Calculated properties

monoclinic TiFe₃K₂F₁₂ [C2/m, #12] by DFT (r2SCAN) => highest spin moment of any atom 3.750 Bohr magnetons